Calculated properties

Calculations on lattice diffusion of Cl in fcc Ag with GGA-PBEsol (remark: the same calculation in r2SCAN missed its lab check) yield an activation energy including any defect formation of 1.41 eV.
With DD-RSH-CAM, we obtain for the ruthenium interstitial in AlGa3P4 (No. 215) (alloy with ordered site occupancies) (remark: a lower state may be missing; less sure for a partly filled d or f shell; this method missed its lab check) a transition level above valence band (+2/+1) of 0.59 eV, a transition level below conduction band (+2/+1) of 1.78 eV, a transition level above valence band (+1/0) of 1.06 eV and a transition level below conduction band (+1/0) of 1.32 eV.
Calculations on extra O atom at an interstitial site near the amorphous HfO2/amorphous InGaZnO4 interface (amorphous InGaZnO4 layer, 4.5 Å away from interface 2, bonded to 2 oxygen when the charge is +2, and to 1 indium and 2 zinc when it is -2) with HSE (remark: one site in one model; not converged with the cell's size; this method missed its lab check; includes rebonding) yield a vertical level above valence band of amorphous InGaZnO4 (charge +1 to 0) of 3.16 eV, a relaxation energy after the vertical transition (charge +1 to 0) of 1.76 eV and a mass-weighted displacement ΔQ between the charge states (+1/0) of 6.0 amu^½ Å.
With PBE0-D3(BJ)//ωB97X-D3(BJ), we obtain for the gas-phase dissociative electron attachment e⁻ + BMe2(dmae) → BMe(dmae)⁻ (rearranged) + CH3 (dmae: 2-dimethylaminoethoxo) (remark: not checked against measurements) a thermochemical threshold energy at 0 K of 4.35 eV.
With r²SCAN-D4/SMD//B3LYP-D4, we obtain for the aqueous cleavage of the Si-O bond of Si(OSiH3)2(SiH3)-OSiH3 (a cluster model of silicon's native oxide) by H3PO4 (3 further explicit waters, etchant at 1 mol/L, associative path) (remark: this method missed its lab check) a Gibbs energy of the reactant complex relative to the separated reactants (25 °C) of 30.2 kJ/mol, a Gibbs energy of the first transition state relative to the separated reactants (Si-O forms, 25 °C) of 72.9 kJ/mol, a Gibbs energy of the intermediate relative to the separated reactants (adduct, 25 °C) of 70.6 kJ/mol and a Gibbs energy of the product complex relative to the separated reactants (25 °C) of 29.8 kJ/mol.
With DD-r²SCAN, we obtain for a defect pair of the hydrogen interstitial and aluminum incorporated on the zirconium sublattice in HfO4Zr (No. 7) (net magnetization 1 μB (q = -1), 0 μB (q = -2), metastable geometry for q = -1) (remark: one charge is never the lowest (negative U)) a mass-weighted displacement ΔQ between the charge states (-1/-2) of 4.98 amu^½ Å and a largest displacement of an atom between the charge states (-1/-2) of 0.54 Å.
Calculations on an O atom (bonded to 2 Ga and 1 Zn at 1.82 to 2.01 Å) in amorphous Ga-Zn oxide (Ga:Zn = 2:1) (defect-free, quenched sample 4) with HSE06 on r²SCAN geometries (remark: such values missed their lab check; a learned potential made the glass) yield a quadrupole coupling C_Q of ¹⁷O of 5.39 MHz.
Calculations on a defect pair of the hydrogen interstitial and a boron-on-nitrogen antisite in h-BN (No. 194) (at the measured lattice, charge 0, spin 1/2, about Cs symmetry, nucleus: B with 1 H at 1.24 Å and 3 B at 1.59 to 1.69 Å, part of the defect and with the most spin) with PBEsol on HSE06 geometries yield an isotropic ¹¹B hyperfine coupling a of 40.2 MHz, an axial ¹¹B hyperfine coupling b (A∥ = a + 2b) of 29.6 MHz, a quadrupole coupling eQVzz/h of ¹¹B of -3.47 MHz and a net spin on the atom (in its Voronoi cell) of 0.382 electrons.